First-principles data

formula, space group, case, method, remark, result
Ag2InGaSe4, I-4, -, HSE06+D3, -, volume 25.4 Å³/atom
Sr3SmRhO6, "R-3c, rhombohedral", -, r²SCAN, 4f levels left out, computed least direct gap 2.53 eV
Ho2InSe, "Cmcm, orthorhombic", (101) facet, r²SCAN, -, surface energy 0.75 J/m2
Ta4NbSi3, "I4/mcm, tetragonal", -, r²SCAN, -, bulk modulus 220 GPa
CdInSbTe, "R3m, rhombohedral", -, r²SCAN, -, density 5.61 g/cm³; energy above competing phases 18 meV/atom; cohesive energy 2.46 eV/atom
Cu2BeGeS4, "I-4, tetragonal", V_S^0, r²SCAN, -, change of the net moment by a vacancy 0.00 μB
Bi24PdSb7S48, "P1, triclinic", (2-12) facet, r2SCAN+rVV10, -, surface energy 0.36 J/m2
Heusler Ru2NbGa, Fm-3m, -, r²SCAN, -, magnetic moment 0.00 μB/atom